{"compound": "amorphous Al2O3 layer on the SnO(001) substrate", "system": "Al atom (bonded to 5 O at 1.81 to 2.12 Å; 3.0 Å into the amorphous Al2O3 from the interface) in a stack", "method": "HSE06 on HSE06+D3(BJ) geometries", "remark": "one small model of the interface", "ground-state intrinsic atomic orbital (IAO) charge on the aluminum atom [e]": 1.33}
{"compound": "Al2O3 on Al0.25Ga0.75N(0001)", "system": "Al atom (bonded to 3 O at 1.69 to 1.72 Å; 2.1 Å from the defect's centre; 4.6 Å into the amorphous Al2O3 from the interface at the Ga face (0001) of Al0.25Ga0.75N) at an O vacancy (charge +2; 4.8 Å into the amorphous Al2O3 from the interface at the Ga face (0001) of Al0.25Ga0.75N) in a stack", "method": "DFT-HSE06", "remark": "one small model of the interface; the glass has partly ordered; includes a wider rearrangement of the stack", "ground-state intrinsic atomic orbital (IAO) charge on the aluminum atom [e]": 1.46}
{"compound": "Si3N4 on the polar planes of Al0.25Ga0.75N", "system": "Al atom (bonded to 4 N at 1.85 to 1.92 Å; 0.8 Å into the Al0.25Ga0.75N from the interface at the metal face (0001) of Al0.25Ga0.75N) in a stack", "method": "DFT-HSE06", "remark": "one small model of the interface", "ground-state intrinsic atomic orbital (IAO) charge on the aluminum atom [e]": 1.08}
{"compound": "Al2O3-covered GaN(0001)", "system": "Al atom (bonded to 1 H at 1.80 Å and 5 O at 1.87 to 2.03 Å; bonded to the added H; 4.2 Å into the amorphous Al2O3 from the interface at the N face (000-1) of GaN) at interstitial H (charge -1; 5.0 Å into the amorphous Al2O3 from the interface at the N face (000-1) of GaN) in a stack", "method": "DFT-HSE06", "remark": "one small model of the interface; the glass has partly ordered", "ground-state intrinsic atomic orbital (IAO) charge on the aluminum atom [e]": 1.20}
{"compound": "a-Al2O3/a-In3GaZn2O8 stack", "system": "Al atom (bonded to 5 O at 1.82 to 2.06 Å; 2.3 Å from the defect's centre; 5.5 Å into the amorphous Al2O3 from the interface) at an O vacancy (charge +2; 4.2 Å into the amorphous Al2O3 from the interface) in a stack", "method": "DFT-HSE06", "remark": "one small model of the interface; includes a wider rearrangement of the stack", "ground-state intrinsic atomic orbital (IAO) charge on the aluminum atom [e]": 1.34}
{"compound": "a-ZrO2/a-Al2O3 stack", "system": "Al atom (bonded to 1 H at 1.61 Å and 4 O at 1.79 to 1.96 Å; bonded to the added H; 1.1 Å into the amorphous Al2O3 from the interface) at interstitial H (charge -1; 2.0 Å into the amorphous Al2O3 from the interface) in a stack", "method": "DFT-HSE06", "remark": "one small model of the interface; includes a wider rearrangement of the stack", "ground-state intrinsic atomic orbital (IAO) charge on the aluminum atom [e]": 1.11}
{"compound": "Al2SiO5-covered GaN(0001)", "system": "Al atom (bonded to 4 O at 1.68 to 1.81 Å; 4.1 Å into the amorphous Al2SiO5 from the interface at the N face (000-1) of GaN) in a stack", "method": "DFT-HSE06", "remark": "one small model of the interface", "ground-state intrinsic atomic orbital (IAO) charge on the aluminum atom [e]": 1.39}
{"compound": "pseudomorphic Al0.25Ga0.75N layer on a GaN(0001) substrate", "system": "Al atom (bonded to 4 N at 1.85 to 2.13 Å; 2.0 Å from the defect's centre; 0.7 Å into the Al0.25Ga0.75N from the interface at the Ga face (0001) of GaN) at interstitial H (charge +1; 2.7 Å into the Al0.25Ga0.75N from the interface at the Ga face (0001) of GaN) in a stack", "method": "DFT-HSE06", "remark": "one small model of the interface; the alloy is an ordered stand-in", "ground-state intrinsic atomic orbital (IAO) charge on the aluminum atom [e]": 1.08}
{"compound": "a-HfO2/a-Al2O3 stack", "system": "Al atom (bonded to 3 O at 1.78 to 1.83 Å and 1 Hf at 3.04 Å; 1.6 Å from the defect's centre; 0.2 Å into the amorphous HfO2 from the interface) at an O vacancy (charge 0; 1.7 Å into the amorphous HfO2 from the interface) in a stack", "method": "DFT-HSE06", "remark": "one small model of the interface", "ground-state intrinsic atomic orbital (IAO) charge on the aluminum atom [e]": 0.77}
{"compound": "a-Al2O3/a-InGaZn4O7 stack", "system": "Al atom (bonded to 6 O at 1.83 to 2.03 Å; 2.1 Å into the amorphous Al2O3 from the interface) in a stack", "method": "DFT-HSE06", "remark": "one small model of the interface", "ground-state intrinsic atomic orbital (IAO) charge on the aluminum atom [e]": 1.25}
{"compound": "Al-doped HfO2/SiO2 gate stack on Si(001)", "system": "Al atom (bonded to 4 O at 1.73 to 1.82 Å; 0.9 Å into the amorphous HfO2 from the SiO2/HfO2 interface nearest the channel's lower face) in a stack", "method": "DFT-HSE06", "remark": "one small model of the interface", "ground-state intrinsic atomic orbital (IAO) charge on the aluminum atom [e]": 1.32}
{"compound": "Al2O3 layer on the (001) surface of silicon", "system": "Al atom (bonded to 5 O at 1.76 to 1.97 Å; 1.9 Å from the defect's centre; 2.1 Å into the amorphous Al2O3 from the interface) at an O vacancy (charge 0; 0.2 Å into the amorphous Al2O3 from the interface) in a stack", "method": "DFT-HSE06", "remark": "one small model of the interface; includes a wider rearrangement of the stack", "ground-state intrinsic atomic orbital (IAO) charge on the aluminum atom [e]": 1.30}
{"compound": "amorphous Al2O3 on amorphous SiO2", "system": "Al atom (bonded to 4 O at 1.70 to 1.80 Å; 2.3 Å from the defect's centre; at the interface) at interstitial H (charge +1; 1.5 Å into the amorphous SiO2 from the interface) in a stack", "method": "DFT-HSE06", "remark": "one small model of the interface; includes a wider rearrangement of the stack", "ground-state intrinsic atomic orbital (IAO) charge on the aluminum atom [e]": 1.41}
{"compound": "a-Al2O3/a-InGaZnO4 stack", "system": "Al atom (bonded to 4 O at 1.78 to 1.83 Å; 2.2 Å from the defect's centre; 1.2 Å into the amorphous Al2O3 from the interface) at an O vacancy (charge +2; 0.4 Å into the amorphous Al2O3 from the interface) in a stack", "method": "DFT-HSE06", "remark": "one small model of the interface; includes a wider rearrangement of the stack; atoms move off their sites", "ground-state intrinsic atomic orbital (IAO) charge on the aluminum atom [e]": 1.28}
{"compound": "Al2O3 layer on the 4H-SiC(0001) surface", "system": "Al atom (bonded to 5 O at 1.79 to 2.15 Å; 2.0 Å into the amorphous Al2O3 from the interface at the Si face (0001) of 4H-SiC) in a stack", "method": "DFT-HSE06", "remark": "one small model of the interface", "ground-state intrinsic atomic orbital (IAO) charge on the aluminum atom [e]": 1.34}
{"compound": "a-Al2O3/a-Si3N4 stack", "system": "Al atom (bonded to 5 O at 1.77 to 1.93 Å; 1.4 Å into the amorphous Al2O3 from the interface) in a stack", "method": "DFT-HSE06", "remark": "one small model of the interface", "ground-state intrinsic atomic orbital (IAO) charge on the aluminum atom [e]": 1.31}
{"compound": "non-crystalline Al2O3 on top of a single WSe2 monolayer", "system": "Al atom (bonded to 6 O at 1.84 to 2.07 Å; 5.1 Å into the amorphous Al2O3 from the interface) in a stack", "method": "HSE06 on HSE06+D3(BJ) geometries", "remark": "one small model of the interface", "ground-state intrinsic atomic orbital (IAO) charge on the aluminum atom [e]": 1.27}
{"compound": "amorphous Al2O3 layer on the ZnO(11-20) substrate", "system": "Al atom (bonded to 5 O at 1.81 to 1.94 Å; 5.3 Å into the amorphous Al2O3 from the interface) in a stack", "method": "DFT-HSE06", "remark": "one small model of the interface", "ground-state intrinsic atomic orbital (IAO) charge on the aluminum atom [e]": 1.31}
{"compound": "Al2O3/SiO2/Si(001)", "system": "Al atom (bonded to 4 O at 1.75 to 1.87 Å; 0.7 Å into the amorphous Al2O3 from the SiO2/Al2O3 interface nearest the channel's lower face) in a stack", "method": "DFT-HSE06", "remark": "one small model of the interface", "ground-state intrinsic atomic orbital (IAO) charge on the aluminum atom [e]": 1.39}
{"compound": "Al2O3 on In0.5Ga0.5As(110)", "system": "Al atom (bonded to 4 O at 1.75 to 1.79 Å; 5.6 Å into the amorphous Al2O3 from the interface) in a stack", "method": "DFT-HSE06", "remark": "one small model of the interface; the alloy is an ordered stand-in", "ground-state intrinsic atomic orbital (IAO) charge on the aluminum atom [e]": 1.33}